When Nb6As5S4 (P-62m) is calculated with B3LYP, the calculated bandgap energy is 0.00 eV.
When FeRuIrGe (P4/nmm) is calculated with r²SCAN, the volume per atom is 13.6 A^3/atom.